Calculated properties

1. Li2Mn2GaTe5(032) surface in P1, no. 1: r²SCAN surface energy 0.35 J/m2
2. PdPt7 in Fm-3m, (111) surface: r²SCAN surface energy 1.68 J/m2
3. Co4As11Te(100) surface in Cm, no. 8: r²SCAN surface energy 0.77 J/m2
4. CuCrS2(10-11) surface in R3m, no. 160: r²SCAN (remark: may be polar) surface energy 0.73 J/m2
5. alluaudite Na2MnFe2(PO4)3(110) surface: r2SCAN+U (remark: may be polar) surface energy 0.78 J/m2
6. SrIn2Ge6As2 in P-3m1, (10-11) surface: r²SCAN surface energy 0.72 J/m2
7. Sr2Al2SiO7(101) surface in P-42_1m, no. 113: r²SCAN surface energy 1.10 J/m2
8. tetragonal davemaoite (CaSiO3), (310) surface: r²SCAN surface energy 0.88 J/m2
9. pyrite-type MgTe2(100) surface: r²SCAN surface energy 0.28 J/m2
10. Cs4(CN)I3 in R3m, (11-20) surface: r²SCAN surface energy 0.16 J/m2
11. BaAuAs(10-11) surface in P6_3/mmc, no. 194: r²SCAN surface energy 0.68 J/m2
12. Nb6Mn6Zn2GeSi3(10-10) surface in P-6, no. 174: r²SCAN surface energy 2.15 J/m2
13. U2Ir3Zn in P63/mmc, (10-12) surface: r²SCAN surface energy 1.72 J/m2
14. Mg2NiRh5Si2 in P4/mbm, (310) surface: PBEsol surface energy 1.95 J/m2
15. Ga2SnTe(112) surface in I-42d, no. 122: r2SCAN+rVV10 surface energy 0.70 J/m2
16. Co6PdPt(111) surface in Fm-3m, no. 225: PBEsol surface energy 2.18 J/m2